Simulation summary

| Compound | Symmetry | System | Theory | Calculated band gap [eV] |
|---|---|---|---|---|
| orthorhombic S3Se4Zn7 | Imm2, orthorhombic | (001) biaxial strain, ε = -1% | HSE06 hybrid DFT | 2.57 |